Calculated properties

| Crystal | System | Method | Remark | Result |
|---|---|---|---|---|
| beta-trisilicon tetranitride | phosphorus atom occupying a silicon lattice site adjacent to an oxygen atom occupying a nitrogen lattice site (PSi–ON), q = -1, S = 1/2, 3-fold coordinated N site with a mean Si–N distance of 1.73 Å, approximate C1 symmetry | DFT-HSE06 | this charge is never the stable one | net spin on all the N atoms 0.32 electrons; net spin on all the O atoms 0.00 electrons; net spin on all the P atoms 0.58 electrons; net spin on all the Si atoms 0.11 electrons |
| sinoite (disilicon dinitride oxide) | titanium atom occupying a silicon lattice site (TiSi), spin-1 center in the -2 charge state, symmetry close to C1 | r2SCAN on HSE06 geometries | this charge is never the stable one; the ground state is unsure | net spin on all the N atoms 0.21 electrons; net spin on all the O atoms 0.06 electrons; net spin on all the Si atoms 0.14 electrons; net spin on all the Ti atoms 1.58 electrons |